First-principles data

| Formula | System | Theory | Remark | Result |
|---|---|---|---|---|
| substrate-free HfO2 film 5 cation layers thick, cut parallel to the (111) plane of the cubic Fm-3m crystal | at -1.5% biaxial strain, bare, held to its symmetry | r2SCAN+rVV10 | not checked against measurements; keeps its phase only while its symmetry is held | average nearest-neighbour bond length in cation plane 1 counted inwards from the surface (mean of upper and lower faces) 2.171 Å; average nearest-neighbour bond length in cation plane 2 counted inwards from the surface (mean of upper and lower faces) 2.170 Å; average nearest-neighbour bond length in cation plane 3 counted inwards from the surface (mean of upper and lower faces) 2.175 Å |
| T-phase (P42/nmc) ZrO2 (112) film with 8 layers of metal ions and vacuum on both sides | 3 O removed from each face of the 37 Å² slab cell with 2 F added for each one, indexed using cell edges of 3.6, 3.6 and 5.2 Å | r2SCAN+rVV10 | not checked against measurements; it may have no barrier to the lower form; only metastable | average nearest-neighbour bond length in cation plane 1 counted inwards from the surface (mean of upper and lower faces) 2.061 Å; average nearest-neighbour bond length in cation plane 2 counted inwards from the surface (mean of upper and lower faces) 2.142 Å; average nearest-neighbour bond length in cation plane 3 counted inwards from the surface (mean of upper and lower faces) 2.179 Å; average nearest-neighbour bond length in cation plane 4 counted inwards from the surface (mean of upper and lower faces) 2.131 Å |
| a free-standing (110) film of 8 cation layers cut from polar orthorhombic (Pca21) Hf0.5Zr0.5O2 | polar axis c, Hf and Zr in alternate planes, with 1 × (O replaced by NH) on each face per 37 Å² cell | r2SCAN+rVV10 | not checked against measurements | average nearest-neighbour bond length in cation plane 1 counted inwards from the surface (mean of upper and lower faces) 2.084 Å; average nearest-neighbour bond length in cation plane 2 counted inwards from the surface (mean of upper and lower faces) 2.133 Å; average nearest-neighbour bond length in cation plane 3 counted inwards from the surface (mean of upper and lower faces) 2.137 Å; average nearest-neighbour bond length in cation plane 4 counted inwards from the surface (mean of upper and lower faces) 2.139 Å |